Computed values

the reaction WOF4* + H* → WOF3* + HF* on Si-terminated tetragonal WSi2(112) precovered with 7.2 H per nm², 1.24 nm² cell by RPBE//rev-vdW-DF2 (remark: it binds differently on the clean surface) -> coverage-induced shift of the transition-state energy from its clean-surface value, both relative to the gas phase 0.20 eV
the reaction HCOOH* → COOH* + H* on Rh(211) precovered with 5.6 Cl per nm², 1.07 nm² cell by RPBE//rev-vdW-DF2 (remark: the barrier may be too high, as the path starts above the reactants' lowest state) -> coverage-induced shift of the transition-state energy from its clean-surface value, both relative to the gas phase 1.11 eV
bond-breaking step CH₃OH* → CH₃* + OH* on Mo(110) with a pre-adsorbed PhEt layer of 1.7 nm⁻², 1.75 nm² cell, PhEt: ethylbenzene by r²SCAN+rVV10//rev-vdW-DF2 (remark: the same calculation in rev-vdW-DF2 missed its lab check on clean surfaces' barriers; the search may have missed a lower arrangement of the layer; the clean surface's cell may differ in width) -> coverage-induced shift of the transition-state energy from its clean-surface value, both relative to the gas phase 0.14 eV
reaction Ru(CH2CHCHCH2)(PhEt)* → Ru(CH2CHCHCH2)* + PhEt* on Ru(10-15) precovered with 5.9 NH per nm², 1.69 nm² cell, PhEt: ethylbenzene by optB88-vdW//rev-vdW-DF2 (remark: the same calculation in rev-vdW-DF2 missed its lab check on clean surfaces' barriers; the barrier may be far too high, as the path may not begin at the reactant's lowest pose; the layer rearranges into a higher form than its reference, and a lower one may exist; the search may have missed a lower arrangement of the layer; the clean surface's value is doubtful) -> coverage-induced shift of the transition-state energy from its clean-surface value, both relative to the gas phase 2.18 eV
splitting of surface-bound CH₃CH₂OH into surface-bound CH₃CHOH and one hydrogen adatom on iridium (111) precovered with methylcyclopentadienyl at an areal density of 1.9 nm⁻², 1.61 nm² surface supercell by r²SCAN+rVV10//rev-vdW-DF2 (remark: the same calculation in rev-vdW-DF2 missed its lab check on clean surfaces' barriers; it binds differently on the clean surface; the clean surface's cell may differ in width) -> coverage-induced shift of the transition-state energy from its clean-surface value, both relative to the gas phase 0.15 eV
reaction Al(CH3CH(CH2)CH3)3* → Al(CH3CH(CH2)CH3)2* + CH3CH(CH2)CH3* on Al/Ni-terminated NiAl(110) precovered with 1.2 acac per nm², 1.64 nm² cell, acac: acetylacetonate by RPBE//rev-vdW-DF2 (remark: the saddle has no imaginary mode on a rigid slab; the clean surface's value is doubtful; the top lies below the separated reactants or products) -> coverage-induced shift of the transition-state energy from its clean-surface value, both relative to the gas phase 0.38 eV
SiH₂I₂* → SiH₂I* + I* step on Si-terminated NbSi₂(101̄2) at a CH₃O precoverage of 7.8 nm⁻², 1.53 nm² surface supercell by RPBE//rev-vdW-DF2 (remark: the saddle has no imaginary mode on a rigid slab; the surface itself rearranges; the layer rearranges into a higher form than its reference, and a lower one may exist; it binds differently on the clean surface) -> coverage-induced shift of the transition-state energy from its clean-surface value, both relative to the gas phase 5.42 eV
reaction Cu(P(CH3)3)(acac)* → Cu(P(CH3)3)* + acac* on Al-terminated θ-CuAl2(001) precovered with 16.4 H per nm², 1.83 nm² cell, acac: acetylacetonate by rev-vdW-DF2 (remark: this method missed its lab check on clean surfaces' barriers; the surface itself rearranges; the layer rearranges into a higher form than its reference, and a lower one may exist; may include a further rebuilding of the surface; the clean surface's value is doubtful; further bonds break past the saddle) -> coverage-induced shift of the transition-state energy from its clean-surface value, both relative to the gas phase 1.63 eV
SiH₃N(CH₃)₂* → N(CH₃)₂* + SiH₃* on Si/TaSi₂(101̄2) (Si-terminated substrate, 11.8 added Si/nm²), 1.53 nm² surface supercell by rev-vdW-DF2 (remark: this method missed its lab check on clean surfaces' barriers; it binds differently on the clean surface) -> coverage-induced shift of the transition-state energy from its clean-surface value, both relative to the gas phase 0.80 eV
reaction Si2H6* → 2 SiH3* on Ni/Si-terminated NiSi(111) precovered with 1.9 dmap per nm², 1.54 nm² cell, dmap: 1-dimethylamino-2-propoxide by optB88-vdW//rev-vdW-DF2 (remark: the same calculation in rev-vdW-DF2 missed its lab check on clean surfaces' barriers; the layer has a lower arrangement that the search missed; the clean surface's cell may differ in width) -> coverage-induced shift of the transition-state energy from its clean-surface value, both relative to the gas phase -0.13 eV
reaction C6H6* → cyclo[CCHCHCHCHCH]* + H* on Ru/Si-terminated CsCl-type RuSi(110) precovered with 14.4 Si per nm², 0.97 nm² surface supercell by rev-vdW-DF2 (remark: this method missed its lab check on clean surfaces' barriers; it binds differently on the clean surface) -> coverage-induced shift of the transition-state energy from its clean-surface value, both relative to the gas phase 0.46 eV
the reaction Al(C2H5)3* → Al(C2H5)2* + C2H5* on Al/Sc-terminated Al3Sc(111) precovered with 5.2 I per nm², 1.16 nm² cell by rev-vdW-DF2 (remark: this method missed its lab check on clean surfaces' barriers; the saddle has no imaginary mode on a rigid slab; it binds differently on the clean surface) -> coverage-induced shift of the transition-state energy from its clean-surface value, both relative to the gas phase 0.96 eV
the reaction Co(EtCp)2* → Co(EtCp)* + (EtCp)* on Si-terminated CoSi2(111) precovered with 16.1 Si per nm², 1.49 nm² cell by optB88-vdW//rev-vdW-DF2 (remark: the same calculation in rev-vdW-DF2 missed its lab check on clean surfaces' barriers; DFT didn't follow the whole path; it binds differently on the clean surface; the clean surface's value is doubtful) -> coverage-induced shift of the transition-state energy from its clean-surface value, both relative to the gas phase -0.20 eV
the reaction SiI3* → SiI2* + I* on Ni-terminated δ-Ni2Si(100) (axes b < a < c) precovered with 13.4 Si per nm², 1.05 nm² cell by RPBE//rev-vdW-DF2 (remark: the surface itself rearranges; the clean surface's value is doubtful) -> coverage-induced shift of the transition-state energy from its clean-surface value, both relative to the gas phase 1.74 eV
SiHCl₃(ads) → SiCl₃(ads) + H(ads) on MoSi₂(112) (tetragonal, Si termination, Cl precoverage 8.1 nm⁻²), 1.24 nm² surface supercell by rev-vdW-DF2 (remark: this method missed its lab check on clean surfaces' barriers; the layer has a lower arrangement that the search missed; the surface itself rearranges; the layer rearranges into a higher form than its reference, and a lower one may exist; may include a further rebuilding of the surface; it binds differently on the clean surface) -> coverage-induced shift of the transition-state energy from its clean-surface value, both relative to the gas phase 1.81 eV
reaction H2O* + O* → 2 OH* on Si-terminated Mo3Si(110) precovered with 11.8 O per nm², 1.35 nm² surface supercell by RPBE//rev-vdW-DF2 (remark: the layer has a lower arrangement that the search missed; the surface itself rearranges; the layer rearranges into a higher form than its reference, and a lower one may exist; the top lies below the separated reactants or products) -> coverage-induced shift of the transition-state energy from its clean-surface value, both relative to the gas phase -0.04 eV
SiHCl₃* → SiCl₃* + H* on Co/Si-terminated CoSi(100) with 4.3 preadsorbed PF₃ per nm², 1.17 nm² surface supercell by RPBE//rev-vdW-DF2 (remark: it binds differently on the clean surface; the clean surface's value is doubtful) -> coverage-induced shift of the transition-state energy from its clean-surface value, both relative to the gas phase 1.48 eV
reaction IrCl(CO)3* → IrCl(CO)2* + CO* on Si-terminated IrSi(011) (axes b < a < c) precovered with 19.1 Ir per nm², 1.57 nm² surface supercell by optB88-vdW//rev-vdW-DF2 (remark: the same calculation in rev-vdW-DF2 missed its lab check on clean surfaces' barriers; the clean surface's value is doubtful) -> coverage-induced shift of the transition-state energy from its clean-surface value, both relative to the gas phase -0.63 eV
decomposition of surface-bound RhCl₃ to surface-bound RhCl₂ and Cl on Si-terminated MnP-type RhSi(011) (b < a < c) bearing a Rh precoverage of 20.2 per nm², 1.58 nm² surface supercell by RPBE//rev-vdW-DF2 (remark: the saddle is mainly another motion than the bond's breaking; the clean surface's value is doubtful) -> coverage-induced shift of the transition-state energy from its clean-surface value, both relative to the gas phase -1.10 eV
CH₂CHCH₂* → CH₂CHCH* + H* on Al/Rh-terminated RhAl(110) with 5.9 preadsorbed AlCl per nm², 1.01 nm² surface supercell by RPBE//rev-vdW-DF2 (remark: a lower path, on which other bonds change too, may exist; only an estimate, as no saddle converged) -> coverage-induced shift of the transition-state energy from its clean-surface value, both relative to the gas phase 1.59 eV